B3LYP-D4/C-PCM with no outer waters predicts that aqueous [Si(C3H3O4)(OH)3] (tetrahedral, singlet, ligand bound by 1 carboxyl O, protonated at carboxyl O; ligand, in any protonation state: malonate) has a bond length from Si to the ligand's carboxyl O of 1.679 Å, a shortest bond length from Si to hydroxide of 1.620 Å and a longest bond length from Si to hydroxide of 1.625 Å.